DFT results

r²SCAN gives orthorhombic Zn2Ag3Ca (No. 63) a plasma energy ħω_p of 5.28 eV, an rms Fermi velocity ⟨v_F²⟩^(1/2) of 7.88 ×10⁵ m/s, a ρ·λ of 14.7 ×10⁻¹⁶ Ω m², a lowest plasma frequency ω_p of 3.86 eV, a ħω_p (max) of 6.03 eV and a ρλ product along the best axis of 11.5 ×10⁻¹⁶ Ω m².

r²SCAN gives cubic Cu3CaBa4O9 (No. 223) a bare Drude plasma energy of 2.36 eV, a lowest bulk plasmon energy of 1.40 eV, a width of the transparency window above the plasmon of 0.00 eV, a solar energy absorption of an opaque layer of 76 %, a visible light transmission (VLT) through a 10 nm film of 86 % and an average interband ε₂ between 800 and 2500 nm of 3.2.

r²SCAN predicts that orthorhombic CdPH (No. 40) has a H quadrupolar coupling magnitude of 0.122 MHz and a highest H NQR frequency of 0.092 MHz.

r²SCAN predicts that BaAg2CuF8 (I-4) has a volume of 13.9 Å³ per atom.

r2SCAN+U predicts that monoclinic Rb2CuV2O12P2 (No. 14) has a Cu quadrupolar coupling magnitude of 59.6 MHz, a highest Cu NQR frequency of 30.0 MHz, an electric field gradient (EFG) V_zz at vanadium nuclei of 8.76 ×10²¹ V/m², a V quadrupolar asymmetry parameter η_Q of 0.56, a V quadrupolar coupling magnitude of 11.0 MHz and a highest V NQR frequency of 2.28 MHz.

r²SCAN predicts that tetragonal La2CaSiN (No. 123) has an electronic DOS at the Fermi energy of 0.43 per eV per atom.

r²SCAN gives AuSc4SeS2 (P2/m) a Re ε_r at 633 nm wavelength of -3.5 and a dielectric loss factor ε″ at 633 nm wavelength of 14.

r2SCAN shifted to the HSE06 gap predicts that orthorhombic Zr2SrBaO6 (No. 65) has a long-wavelength limit of the optical refractive index n_∞ of 2.01, an optical dielectric constant of 4.03, a refractive index at 589 nm of 2.05, an optical birefringence (λ → ∞) of 0.008, a Δn(589 nm) of 0.009 and a ν_d of 37.

r²SCAN predicts that Sr5(AsO4)3F (P63/m) has a valence-band separation E_v1 − E_v2 of 0.00 eV.

r²SCAN gives tetragonal AlMoTi2 (No. 123) an incompressibility of 145 GPa.

r²SCAN predicts that the Mössbauer hyperfine parameters of 119Sn in tetragonal Sn4AgPd3Sr2 (No. 115) has an average isomer shift relative to CaSnO3 or SnO2 of 1.88 mm/s.

r²SCAN gives monoclinic W2U2C3 (No. 12) an electronic DOS at the Fermi energy of 0.86 per eV per atom.

r²SCAN gives monoclinic SnAu6Cu (No. 12) an average Cu Bader charge of 0.30 e, an average Au Bader charge of -0.18 e and an average Sn Bader charge of 0.77 e.

r2SCAN+U gives monoclinic Ti3KF9 (No. 5) a total magnetic moment per atom of 0.31 Bohr magnetons per atom.

r²SCAN gives tetragonal Zn7NiY2 (No. 115) an average Y Bader charge of 1.72 e, an average Ni Bader charge of -0.57 e and an average Zn Bader charge of -0.41 e.

r²SCAN gives tetragonal FeSrGe3 (No. 107) an orbital-resolved DOS at E_F for Sr 4d (eV⁻¹ per Sr atom) of 0.13, an orbital-resolved DOS at E_F for Fe 3d (eV⁻¹ per Fe atom) of 0.80, an orbital-resolved DOS at E_F for Ge 4s (eV⁻¹ per Ge atom) of 0.038 and an orbital-resolved DOS at E_F for Ge 4p (eV⁻¹ per Ge atom) of 0.19.

r²SCAN gives orthorhombic ZnNb3N (No. 63) a Nb 4d PDOS per atom integrated over occupied states of 4.2, a normalized first moment of the occupied Nb 4d projected density of states about E_F of -2.46 eV, a Zn 3d PDOS per atom integrated over occupied states of 9.9, a normalized first moment of the occupied Zn 3d projected density of states about E_F of -7.39 eV, a N 2p PDOS per atom integrated over occupied states of 4.0 and a normalized first moment of the occupied N 2p projected density of states about E_F of -6.03 eV.

r²SCAN gives orthorhombic Nb3U2Ge4 (No. 62) a mean U Bader volume of 21.4 Å^3, a mean Nb Bader volume of 16.3 Å^3 and a mean Ge Bader volume of 20.1 Å^3.

r2SCAN+rVV10 predicts that monoclinic CdBa2O2Br2 (No. 12) has a valence-band separation E_v1 − E_v2 of 0.02 eV.

HSE06 predicts that triclinic C12H10O4 (No. 2) has a calculated E_g of 3.06 eV.

r²SCAN gives cubic Zn13K (No. 226) a formation enthalpy of -0.10 eV atom⁻¹.

r²SCAN predicts that orthorhombic ZnNi5B2 (No. 71) has a shear modulus of elasticity of 78.9 GPa, an elastic modulus (E) of 209 GPa, a Poisson coefficient of 0.33, a ρ of 7.94 g/cm3, an incompressibility K of 197 GPa and an A_U of 1.3.

r²SCAN gives monoclinic KB5O9H2 (No. 14) an elastic modulus c11 of 46.3 GPa, an elastic modulus c12 of 48.5 GPa, an elastic modulus c13 of 17.0 GPa, an elastic modulus c22 of 74.1 GPa, an elastic modulus c23 of 10.0 GPa and an elastic modulus c33 of 70.0 GPa.

r²SCAN gives triclinic Ru2Sr3O9 (No. 2) a shear modulus of elasticity of 26.1 GPa, an elastic modulus (E) of 66.4 GPa, a Poisson coefficient of 0.27, a ρ of 5.19 g/cm3, an incompressibility K of 32.8 GPa and an A_U of 3.0.